Simulation summary

- Rh(acac)3 adsorbed on Rh(211) precovered with 5.6 O per nm², 1.78 nm² cell, acac: acetylacetonate: optB88-vdW//rev-vdW-DF2 (remark: the same calculation in rev-vdW-DF2 missed its lab check on clean surfaces) E_ad (negative = bound) -1.83 eV, shift in adsorption energy vs. the clean surface (positive if weaker) 1.15 eV